O-deficient site (V_O) with added N close to the a-SiO2/a-InGaZnO4 interface (2.2 Å into the amorphous InGaZnO4 from interface 1) was studied in DFT (r2SCAN) (remark: one site in one model; shallow levels aren't counted; the passivant doesn't stay bonded at the defect; includes a wider rearrangement of the stack; a more oxidized form may be more stable), where its thermodynamically stable charge state with EF at the valence band maximum of amorphous InGaZnO4 equals 5 e.